According to HSE06+D3(BJ), substitutional W on the Hf site near the interface of amorphous HfO2 on monolayer WSe2 (a-HfO2 side, 5.9 Å from interface 1, site with 7 O nearest neighbors) (remark: one site in one model; this method missed its lab check) has a Fermi contact coupling of 183W at the atom carrying the most spin, charge state +1 of -146.6 MHz.